First-principles data

Sr5As2OSe [Cmc21, orthorhombic] was studied in r2SCAN+rVV10, where its r.m.s. amplitude of vibration of oxygen parallel to the a axis at 298 K equals 0.092 angstrom, its O rms displacement from equilibrium along b, ⟨u_b²⟩^(1/2), at 298 K equals 0.134 angstrom, its rms thermal displacement of O atoms parallel to c at 298 K equals 0.120 angstrom, its r.m.s. amplitude of vibration of selenium parallel to the a axis at 298 K equals 0.098 angstrom, its Se rms displacement from equilibrium along b, ⟨u_b²⟩^(1/2), at 298 K equals 0.114 angstrom and its rms thermal displacement of Se atoms parallel to c at 298 K equals 0.114 angstrom.
ZnSe [R3m, rhombohedral] was studied in r2SCAN, where its rms thermal displacement of Zn atoms parallel to c at 298 K equals 0.113 angstrom, its u_rms,⊥c(Zn, 298 K) equals 0.113 angstrom, its rms thermal displacement of Se atoms parallel to c at 298 K equals 0.097 angstrom and its u_rms,⊥c(Se, 298 K) equals 0.099 angstrom.
Within r2SCAN, Mg4CdS5 [I-4m2, tetragonal] is found to have an rms thermal displacement of Mg atoms parallel to c at 298 K of 0.118 angstrom, a u_rms,⊥c(Mg, 298 K) of 0.112 angstrom, an rms thermal displacement of Cd atoms parallel to c at 298 K of 0.128 angstrom, a u_rms,⊥c(Cd, 298 K) of 0.125 angstrom, an rms thermal displacement of S atoms parallel to c at 298 K of 0.112 angstrom and a u_rms,⊥c(S, 298 K) of 0.107 angstrom.
Within r2SCAN+U, ZnMn2GeO6 [R3, rhombohedral] is found to have an rms thermal displacement of O atoms parallel to c at 298 K of 0.078 angstrom and a u_rms,⊥c(O, 298 K) of 0.071 angstrom.
Within r2SCAN, Ho(CH3ON)2(HCO2)3 [C2, monoclinic] is found to have a r.m.s. amplitude of vibration of oxygen parallel to the a axis at 298 K of 0.134 angstrom, an O rms displacement from equilibrium along b, ⟨u_b²⟩^(1/2), at 298 K of 0.152 angstrom and an rms thermal displacement of O atoms parallel to c at 298 K of 0.137 angstrom.
K2MgSnTe4 [I-42m, tetragonal] was studied in r2SCAN+rVV10, where its rms thermal displacement of Te atoms parallel to c at 298 K equals 0.129 angstrom and its u_rms,⊥c(Te, 298 K) equals 0.127 angstrom.
Within r2SCAN+rVV10, VO2F [Pnma, orthorhombic] is found to have a r.m.s. amplitude of vibration of fluorine parallel to the a axis at 298 K of 0.096 angstrom, a F rms displacement from equilibrium along b, ⟨u_b²⟩^(1/2), at 298 K of 0.131 angstrom and an rms thermal displacement of F atoms parallel to c at 298 K of 0.133 angstrom.
Within r2SCAN, NiAs-type TiSb [P63/mmc] is found to have an rms thermal displacement of Ti atoms parallel to c at 298 K of 0.074 angstrom, a u_rms,⊥c(Ti, 298 K) of 0.090 angstrom, an rms thermal displacement of Sb atoms parallel to c at 298 K of 0.081 angstrom and a u_rms,⊥c(Sb, 298 K) of 0.078 angstrom.
Ag2Ga2Te3S [C2, monoclinic] was studied in r2SCAN+rVV10, where its r.m.s. amplitude of vibration of tellurium parallel to the a axis at 298 K equals 0.130 angstrom, its Te rms displacement from equilibrium along b, ⟨u_b²⟩^(1/2), at 298 K equals 0.120 angstrom, its rms thermal displacement of Te atoms parallel to c at 298 K equals 0.118 angstrom, its r.m.s. amplitude of vibration of sulfur parallel to the a axis at 298 K equals 0.109 angstrom, its S rms displacement from equilibrium along b, ⟨u_b²⟩^(1/2), at 298 K equals 0.123 angstrom and its rms thermal displacement of S atoms parallel to c at 298 K equals 0.121 angstrom.
Within r2SCAN, Cu2HgSiSe2S2 [Fmm2, orthorhombic] is found to have a r.m.s. amplitude of vibration of silicon parallel to the a axis at 298 K of 0.091 angstrom, a Si rms displacement from equilibrium along b, ⟨u_b²⟩^(1/2), at 298 K of 0.088 angstrom, an rms thermal displacement of Si atoms parallel to c at 298 K of 0.088 angstrom, a r.m.s. amplitude of vibration of selenium parallel to the a axis at 298 K of 0.108 angstrom, a Se rms displacement from equilibrium along b, ⟨u_b²⟩^(1/2), at 298 K of 0.096 angstrom and an rms thermal displacement of Se atoms parallel to c at 298 K of 0.098 angstrom.
Within r2SCAN+U, MgW4O12 [P1, triclinic] is found to have a r.m.s. amplitude of vibration of magnesium parallel to the a axis at 298 K of 0.088 angstrom, a Mg rms displacement from equilibrium along b, ⟨u_b²⟩^(1/2), at 298 K of 0.083 angstrom, an rms thermal displacement of Mg atoms parallel to c at 298 K of 0.100 angstrom, a r.m.s. amplitude of vibration of tungsten parallel to the a axis at 298 K of 0.058 angstrom, a W rms displacement from equilibrium along b, ⟨u_b²⟩^(1/2), at 298 K of 0.057 angstrom and an rms thermal displacement of W atoms parallel to c at 298 K of 0.053 angstrom.
Within r2SCAN+rVV10, AgGaTeSe [I212121, orthorhombic] is found to have a r.m.s. amplitude of vibration of silver parallel to the a axis at 298 K of 0.205 angstrom, an Ag rms displacement from equilibrium along b, ⟨u_b²⟩^(1/2), at 298 K of 0.174 angstrom, an rms thermal displacement of Ag atoms parallel to c at 298 K of 0.184 angstrom, a r.m.s. amplitude of vibration of gallium parallel to the a axis at 298 K of 0.123 angstrom, a Ga rms displacement from equilibrium along b, ⟨u_b²⟩^(1/2), at 298 K of 0.123 angstrom and an rms thermal displacement of Ga atoms parallel to c at 298 K of 0.117 angstrom.
Pb3Zn3WO6(PO4)2 [P321, trigonal] was studied in r2SCAN, where its rms thermal displacement of P atoms parallel to c at 298 K equals 0.079 angstrom, its u_rms,⊥c(P, 298 K) equals 0.089 angstrom, its rms thermal displacement of O atoms parallel to c at 298 K equals 0.106 angstrom and its u_rms,⊥c(O, 298 K) equals 0.127 angstrom.
MgV5O12 [P1, triclinic] was studied in r2SCAN+U, where its r.m.s. amplitude of vibration of oxygen parallel to the a axis at 298 K equals 0.111 angstrom, its O rms displacement from equilibrium along b, ⟨u_b²⟩^(1/2), at 298 K equals 0.118 angstrom and its rms thermal displacement of O atoms parallel to c at 298 K equals 0.117 angstrom.
BaTiGe2O7 [C2, monoclinic] was studied in r2SCAN, where its r.m.s. amplitude of vibration of barium parallel to the a axis at 298 K equals 0.082 angstrom, its Ba rms displacement from equilibrium along b, ⟨u_b²⟩^(1/2), at 298 K equals 0.080 angstrom, its rms thermal displacement of Ba atoms parallel to c at 298 K equals 0.094 angstrom, its r.m.s. amplitude of vibration of titanium parallel to the a axis at 298 K equals 0.066 angstrom, its Ti rms displacement from equilibrium along b, ⟨u_b²⟩^(1/2), at 298 K equals 0.072 angstrom and its rms thermal displacement of Ti atoms parallel to c at 298 K equals 0.071 angstrom.
Within r2SCAN, ZnInGaSeS3 [P1, triclinic] is found to have a r.m.s. amplitude of vibration of zinc parallel to the a axis at 298 K of 0.110 angstrom, a Zn rms displacement from equilibrium along b, ⟨u_b²⟩^(1/2), at 298 K of 0.112 angstrom, an rms thermal displacement of Zn atoms parallel to c at 298 K of 0.112 angstrom, a r.m.s. amplitude of vibration of indium parallel to the a axis at 298 K of 0.102 angstrom, an In rms displacement from equilibrium along b, ⟨u_b²⟩^(1/2), at 298 K of 0.101 angstrom and an rms thermal displacement of In atoms parallel to c at 298 K of 0.107 angstrom.
Within r2SCAN, Ca2BiZnO5 [Cmc21] is found to have a r.m.s. amplitude of vibration of zinc parallel to the a axis at 298 K of 0.079 angstrom, a Zn rms displacement from equilibrium along b, ⟨u_b²⟩^(1/2), at 298 K of 0.082 angstrom, an rms thermal displacement of Zn atoms parallel to c at 298 K of 0.082 angstrom, a r.m.s. amplitude of vibration of oxygen parallel to the a axis at 298 K of 0.090 angstrom, an O rms displacement from equilibrium along b, ⟨u_b²⟩^(1/2), at 298 K of 0.092 angstrom and an rms thermal displacement of O atoms parallel to c at 298 K of 0.096 angstrom.
TlVO2(SO4)·3H2O [P21, monoclinic] was studied in r2SCAN, where its r.m.s. amplitude of vibration of hydrogen parallel to the a axis at 298 K equals 0.182 angstrom, its H rms displacement from equilibrium along b, ⟨u_b²⟩^(1/2), at 298 K equals 0.188 angstrom, its rms thermal displacement of H atoms parallel to c at 298 K equals 0.185 angstrom, its r.m.s. amplitude of vibration of sulfur parallel to the a axis at 298 K equals 0.081 angstrom, its S rms displacement from equilibrium along b, ⟨u_b²⟩^(1/2), at 298 K equals 0.107 angstrom and its rms thermal displacement of S atoms parallel to c at 298 K equals 0.106 angstrom.
InGaSeS2 [Cmc21] was studied in r2SCAN+rVV10, where its r.m.s. amplitude of vibration of selenium parallel to the a axis at 298 K equals 0.093 angstrom, its Se rms displacement from equilibrium along b, ⟨u_b²⟩^(1/2), at 298 K equals 0.106 angstrom, its rms thermal displacement of Se atoms parallel to c at 298 K equals 0.106 angstrom, its r.m.s. amplitude of vibration of sulfur parallel to the a axis at 298 K equals 0.104 angstrom, its S rms displacement from equilibrium along b, ⟨u_b²⟩^(1/2), at 298 K equals 0.113 angstrom and its rms thermal displacement of S atoms parallel to c at 298 K equals 0.095 angstrom.
SnSO4 [P-1, triclinic] was studied in r2SCAN+rVV10, where its r.m.s. amplitude of vibration of oxygen parallel to the a axis at 298 K equals 0.145 angstrom, its O rms displacement from equilibrium along b, ⟨u_b²⟩^(1/2), at 298 K equals 0.130 angstrom and its rms thermal displacement of O atoms parallel to c at 298 K equals 0.147 angstrom.
Within r2SCAN, Cu2ZnHfS4 [I-42m, tetragonal] is found to have an rms thermal displacement of S atoms parallel to c at 298 K of 0.104 angstrom and a u_rms,⊥c(S, 298 K) of 0.110 angstrom.
CdGa4As4S [R3m, rhombohedral] was studied in r2SCAN, where its rms thermal displacement of S atoms parallel to c at 298 K equals 0.092 angstrom and its u_rms,⊥c(S, 298 K) equals 0.110 angstrom.
Within r2SCAN, CuAu-ordered GaAlN2 [P-4m2] is found to have an rms thermal displacement of Ga atoms parallel to c at 298 K of 0.056 angstrom, a u_rms,⊥c(Ga, 298 K) of 0.056 angstrom, an rms thermal displacement of Al atoms parallel to c at 298 K of 0.057 angstrom, a u_rms,⊥c(Al, 298 K) of 0.056 angstrom, an rms thermal displacement of N atoms parallel to c at 298 K of 0.060 angstrom and a u_rms,⊥c(N, 298 K) of 0.060 angstrom.
HgZn2Se3 [Cc, monoclinic] was studied in r2SCAN+rVV10, where its r.m.s. amplitude of vibration of selenium parallel to the a axis at 298 K equals 0.112 angstrom, its Se rms displacement from equilibrium along b, ⟨u_b²⟩^(1/2), at 298 K equals 0.111 angstrom and its rms thermal displacement of Se atoms parallel to c at 298 K equals 0.114 angstrom.
Within r2SCAN+U, MnTi2GeO6 [R3] is found to have an rms thermal displacement of Mn atoms parallel to c at 298 K of 0.102 angstrom, a u_rms,⊥c(Mn, 298 K) of 0.102 angstrom, an rms thermal displacement of Ti atoms parallel to c at 298 K of 0.093 angstrom, a u_rms,⊥c(Ti, 298 K) of 0.073 angstrom, an rms thermal displacement of Ge atoms parallel to c at 298 K of 0.083 angstrom and a u_rms,⊥c(Ge, 298 K) of 0.084 angstrom.
Within r2SCAN, CuInSeS [R3m, rhombohedral] is found to have an rms thermal displacement of Cu atoms parallel to c at 298 K of 0.145 angstrom, a u_rms,⊥c(Cu, 298 K) of 0.135 angstrom, an rms thermal displacement of In atoms parallel to c at 298 K of 0.113 angstrom, a u_rms,⊥c(In, 298 K) of 0.113 angstrom, an rms thermal displacement of Se atoms parallel to c at 298 K of 0.109 angstrom and a u_rms,⊥c(Se, 298 K) of 0.115 angstrom.
Cu2HgSiSe3S [Cm] was studied in r2SCAN, where its r.m.s. amplitude of vibration of sulfur parallel to the a axis at 298 K equals 0.098 angstrom, its S rms displacement from equilibrium along b, ⟨u_b²⟩^(1/2), at 298 K equals 0.105 angstrom and its rms thermal displacement of S atoms parallel to c at 298 K equals 0.090 angstrom.
alpha-HgS was studied in r2SCAN+rVV10, where its rms thermal displacement of Hg atoms parallel to c at 298 K equals 0.129 angstrom, its u_rms,⊥c(Hg, 298 K) equals 0.142 angstrom, its rms thermal displacement of S atoms parallel to c at 298 K equals 0.122 angstrom and its u_rms,⊥c(S, 298 K) equals 0.127 angstrom.
Cu2InAlSe2S2 [C2, monoclinic] was studied in r2SCAN, where its r.m.s. amplitude of vibration of aluminum parallel to the a axis at 298 K equals 0.096 angstrom, its Al rms displacement from equilibrium along b, ⟨u_b²⟩^(1/2), at 298 K equals 0.094 angstrom, its rms thermal displacement of Al atoms parallel to c at 298 K equals 0.098 angstrom, its r.m.s. amplitude of vibration of selenium parallel to the a axis at 298 K equals 0.097 angstrom, its Se rms displacement from equilibrium along b, ⟨u_b²⟩^(1/2), at 298 K equals 0.098 angstrom and its rms thermal displacement of Se atoms parallel to c at 298 K equals 0.100 angstrom.
Within r2SCAN, Cs2Mo3O9(SeO3) [P63, hexagonal] is found to have an rms thermal displacement of Cs atoms parallel to c at 298 K of 0.147 angstrom, a u_rms,⊥c(Cs, 298 K) of 0.168 angstrom, an rms thermal displacement of Mo atoms parallel to c at 298 K of 0.104 angstrom, a u_rms,⊥c(Mo, 298 K) of 0.076 angstrom, an rms thermal displacement of Se atoms parallel to c at 298 K of 0.088 angstrom and a u_rms,⊥c(Se, 298 K) of 0.097 angstrom.
Within r2SCAN+U, CuNiP2O7 [C2, monoclinic] is found to have a r.m.s. amplitude of vibration of phosphorus parallel to the a axis at 298 K of 0.067 angstrom, a P rms displacement from equilibrium along b, ⟨u_b²⟩^(1/2), at 298 K of 0.067 angstrom, an rms thermal displacement of P atoms parallel to c at 298 K of 0.064 angstrom, a r.m.s. amplitude of vibration of oxygen parallel to the a axis at 298 K of 0.101 angstrom, an O rms displacement from equilibrium along b, ⟨u_b²⟩^(1/2), at 298 K of 0.094 angstrom and an rms thermal displacement of O atoms parallel to c at 298 K of 0.097 angstrom.
GaAlP2 [P-4m2, tetragonal] was studied in r2SCAN, where its rms thermal displacement of Ga atoms parallel to c at 298 K equals 0.084 angstrom, its u_rms,⊥c(Ga, 298 K) equals 0.083 angstrom, its rms thermal displacement of Al atoms parallel to c at 298 K equals 0.082 angstrom, its u_rms,⊥c(Al, 298 K) equals 0.083 angstrom, its rms thermal displacement of P atoms parallel to c at 298 K equals 0.078 angstrom and its u_rms,⊥c(P, 298 K) equals 0.078 angstrom.